With TASK, we obtain for WZr2S2Se4 (P3m1) a density of states within about 0.2 eV of the Fermi level of 0.190 states/eV per atom. Calculations on AlIn2PSb2 (Cm) (at 1 GPa) with DFT (PBEsol) yield a volume of 28.8 Å³ per atom. With DFT (PBEsol), we obtain for Nb2Mg3O8 (C2/m) a volume of 11.8 Å³ per atom. Calculations on PdFe2 (Cmmm) with HISS yield a density of states within about 0.2 eV of the Fermi level of 0.325 states/eV per atom, a spin polarisation near the Fermi level of -44.74 % and a largest spin moment on one atom of 3.505 μB. Calculations on PbGe2Te3 (Cm) (-2% biaxial strain in the (001) plane) with DFT (PBEsol) yield a lowest optical phonon at the zone centre (negative if imaginary) of 43.98 cm⁻¹. Calculations on B4N3P (P3m1) with r2SCAN-L yield a calculated band gap of 0.00 eV. With DFT (PBEsol), we obtain for Na3LiBr4 (Pm-3m) a mean electron effective mass of 0.31 electron masses. Calculations on Pt8Ir3Co (C2/m) with PBEsol+DMFT yield a largest lasting moment of a d shell in the paramagnet of 1.584 μB, a largest instantaneous moment of a d shell of 1.904 μB and a mass enhancement of the quasiparticles of 1.609.